First-principles data

## HfSe2, sheet
MACE-MPA-0 (machine-learned potential) results
remark: without LO-TO splitting
highest optical phonon frequency at Γ: 208 cm-1

## tetragonal CaMnF4 (I4/mcm, No. 140)
DFT-PBE results
remark: without LO-TO splitting
highest optical phonon frequency at Γ: 424 cm-1